Computed values

Q: What does r²SCAN give for V_C near the interface of 4H-SiC with SiO2 on both polar c-plane faces (3.8 Å into the 4H-SiC from interface 1, the Si face, (0001), of 4H-SiC against SiO2, at a site bonded to 4 Si) (remark: one site in one model; shallow levels aren't counted)?
A: The stable charge state at the VBM of 4H-SiC is 2 e and the defect charge state with the Fermi level at the conduction band edge of 4H-SiC is -2 e.